Calculated properties

hexagonal titanium niobium sulfide (TiNb3S6) (space group P6_322), (0001) surface plane, terminated by a half layer of Ti, with 3 S beneath by r2SCAN meta-GGA => moment within spheres of topmost atoms (Ti) 1.36 μB
rhombohedral Br1 H2 Tb1(0001) surface (space group R-3m), Br-terminated, with Tb beneath, from the bulk band edges by HSE06 hybrid DFT (remark: 4f levels left out) => ionization potential 5.60 eV
tetragonal ordered Mg0.75Cd0.25Te (space group P-4m2), vacant Cd site (Va_{Cd}) by r2SCAN+rVV10 with HSE06 band edges (remark: further charges may be stable) => transition level above valence band (-1/-2) 1.45 eV, transition level below conduction band (-1/-2) 1.32 eV
AuTe2Cl (space group Cmcm), (001) surface, ending in Te over AuCl by r2SCAN+rVV10 => surface energy 0.88 J/m²
tetragonal As2 Ba3 Cr2 O5 Sc2(001) surface (space group I4/mmm), terminated by a half layer of Ba, with As beneath by r2SCAN meta-GGA => work function 1.40 eV
Ba3Mn2IrO9 (space group R-3m), (10-11) surface, ending in BaO over Ba, from the bulk band edges by HSE06 hybrid DFT => ionization potential 3.64 eV
rock-salt strontium telluride, H in an interstitial position (H_{i}), growth conditions giving the lowest defect formation energy by r2SCAN+rVV10 with HSE06 band edges (remark: further charges may be stable) => formation energy with Fermi level at valence band top (charge +1) 1.01 eV, formation energy with Fermi level at valence band top (charge -1) 3.44 eV
AgMg2GaS4 (space group I-42m), N on S's site by r2SCAN with HSE06 band edges (remark: further charges may be stable) => zero phonon line (electron capture at charge 0) 2.16 eV, relaxation energy (electron capture at charge 0) 0.37 eV, mean phonon energy (electron capture at charge 0) 43 meV, lower bound on the Huang Rhys factor (electron capture at charge 0) 8.8, classical barrier to nonradiative capture (electron capture at charge 0) 2.15 eV, emission peak if radiative (electron capture at charge 0) 1.79 eV
orthorhombic barium calcium tungsten nitride (Ba2CaWN4) (space group Fddd), Ca vacancy migration, ion charge: 2, path: the easiest by HSE06 on a learned potential's paths => migration barrier 2.46 eV
Ca11Al14O32 (space group C2), Al and Ca on each other's sites, charge: 0 by r2SCAN meta-GGA => energy to exchange two nearby atoms 2.67 eV
TlBiTe2 (space group R-3m), Te on Bi's site by HSE06 hybrid DFT (remark: further charges may be stable) => transition level above valence band (+1/-1) 0.58 eV, transition level below conduction band (+1/-1) 0.08 eV
wurtsalt ZnZrN2 by r2SCAN meta-GGA => nearest neighbours (Zn–N) 1.93 Å, nearest neighbours (Zr–N) 2.13 Å
orthorhombic WRu6Al5 intermetallic (space group Cmmm), (021) surface plane, terminated by a half layer of Al, with Ru, Al, Ru, Al, Ru and W beneath by r2SCAN meta-GGA => work function 4.61 eV
chalcopyrite BeSnAs2(110) surface, As-terminated, with BeSn beneath, from the bulk band edges by r2SCAN meta-GGA => electron affinity 4.11 eV
tetragonal As1 O1 Sb1 Sr4 (space group I4mm), vacant Sb site (Va_{Sb}) by r2SCAN+rVV10 with HSE06 band edges => transition level above valence band (+2/+1) 0.59 eV, transition level below conduction band (+2/+1) 1.15 eV, transition level above valence band (+1/0) 1.73 eV, transition level below conduction band (+1/0) 0.01 eV
Cd2ZnSe3 (space group Imm2), (100) surface, ending in Cd2ZnSe3 over Cd2ZnSe3 by r2SCAN+rVV10 => surface energy 0.48 J/m²